## gas-phase abstraction Cu(P(CH3)3)(acac) + O → Cu(CH3C(O)CHC(CH2)O)(P(CH3)3) + OH, acac: acetylacetonate
ωB97X-D3(BJ) results
Cu Hirshfeld charge (first product): 0.28 e
length of the newly formed O–H bond in the second product: 0.98 Å
Mayer bond order of the new O-H bond in the second product: 0.99
Hirshfeld partial charge q(O) in the second product: -0.17 e

## gas-phase abstraction Cu(hfac)(vtms) + OH → Cu(Si(CH2)(CH3)2(CHCH2))(hfac) + H2O, hfac: hexafluoroacetylacetonate, vtms: vinyltrimethylsilane, SiC5H12
ωB97X-D3(BJ) results
Cu Hirshfeld charge (first product): 0.54 e
length of the newly formed O–H bond in the second product: 0.96 Å
Mayer bond order of the new O-H bond in the second product: 1.00
Hirshfeld partial charge q(O) in the second product: -0.33 e